crystal, symmetry, system, functional, remark, average electron effective mass [m_0]
marcasite-type RuAs2, Pnnm, +1.5% uniaxial strain along [010], PBE+SOC, -, 0.85
monoclinic Mo4Se4TeS3, Cm, under uniaxial strain of +1% in the [100] direction, PBE+D3(BJ), doubtful, 0.59
CsPbCl2Br, P4/mmm, -, DFT-PBE, -, 0.24
trigonal ordered WS0.25Se1.75, P3m1, -, DFT (LDA), -, 0.54
Sc3YGa2N6, Cm, on the lattice of Sc3YAl2N6, DFT-PBE, -, 0.30
rhombohedral CrLiC2O6, R32, -, DFT (LDA), doubtful, 5.71
hexagonal TiSiC2, P63mc, -, DFT-PBEsol, -, 0.65
PbZrO3, Pm-3m, on the lattice of PbTiO3, DFT-PBEsol, -, 0.24
PbSrTi2O6, P4mm, -, PW91, doubtful, 0.63
W3S5Se, -, "nanosheet, uniaxial ε = +0.75% along the shortest lattice translation", GLLB-SC, -, 0.30
CuPt-ordered Ga0.5Al0.5As, -, under uniaxial strain of +1.5% in the [0001] direction, DFT (LDA), -, 0.06
Mg7ZnSe8, Cmmm, -, PBE+U, -, 0.26